DFT results

According to r²SCAN+SOC, a neutral Pd vacancy (site 2 of 3) in Ba2Pd4InSn3 [P-4m2] (30-atom cell, from the pure elements) (remark: doubtful: it includes the strain energy of another functional's geometry) has a defect formation energy of 1.23 eV.

At the MACE-MPA-0 (machine-learned potential) level, a neutral interstitial C atom in CaY2Cu2Al7 [No. 12] (36-atom cell, from the pure elements) shows a defect formation energy of 1.28 eV.

According to PBEsol, neutral antisite Au on the Sb sublattice in Ti4AuC2Sb [No. 187] (32-atom cell, from the pure elements) has a defect formation energy of -0.55 eV.

At the r²SCAN level, neutral antisite Zn on the Nb sublattice in Ti4Nb4Zn [No. 139] (27-atom cell, from the pure elements) shows a defect formation energy of -0.13 eV.

According to PBEsol, a neutral O vacancy (site 2 of 5) in Sc2AlNbO7 [Cm] (33-atom cell, from the pure elements) has a defect formation energy of 6.26 eV.

At the PET-OMat-S (machine-learned potential) level, a neutral vacancy on the Mg sublattice in MgCd3Se4 [No. 156] (32-atom cell, from the pure elements) shows a defect formation energy of 4.48 eV.

At the SOGGA level, a neutral vacancy on the Sc sublattice (site 2 of 2) in La3ScO6 [No. 148] (40-atom cell, from the pure elements) (remark: doubtful: it includes the strain energy of another functional's geometry) shows a defect formation energy of 12.82 eV.

According to PBEsol, a neutral vacancy on the Co sublattice in CoIn6 [No. 123] (28-atom cell, In-rich) has a defect formation energy of 0.28 eV.